* Sc5Ge3 in P63/mcm: r²SCAN root-mean-square Fermi velocity 2.00 10⁵ m/s